When Hg substituting for Zn in Zr3Pt2PdZn3 (P31m) (1 in 9) is calculated with LDA (remark: doubtful: it includes the strain energy of another functional's geometry), the energy of substitution is 0.24 eV.
We ran HSE06 on a neutral tin antisite on the zirconium site in a sheet of ZrSnS₄ (zirconium tin sulfide) (36 atoms/cell) and found that its thickness between the outermost atoms is 3.063 Å, its mean radial shift ⟨Δr⟩ of the defect's first neighbours (negative if inward) is 0.000 Å and its largest atomic shift in the host crystal is 0.088 Å.
When Ge substituting for B in InAl2BP4 (Amm2) (1 in 4) is calculated with LDA (remark: doubtful: it includes the strain energy of another functional's geometry), the energy of substitution is -0.86 eV.
When the (010) surface of Ca2Cu2Ga (C2/c) (8.3 Å film) is calculated with HSE06, the near-Fermi-level density of states (DOS, window half-width ≈ 0.2 eV) is 0.469 states/eV per atom.